CsInS2 (C2/c); r²SCAN+rVV10; heat of formation: -1.14 eV/atom
BaCa2Au4 (Immm); linear response in PBEsol; electron-phonon coupling constant: 0.25